First-principles data

Compound; Space group; Case; Method; Result
Ca2Ni9O13; C2/m, #12; -; PBE+U; heat of formation -1.47 eV per atom
RuMoCN; P-6m2; at 4 GPa; GGA-PBE; density of states within about 0.2 eV of the Fermi energy 0.679 states/eV per atom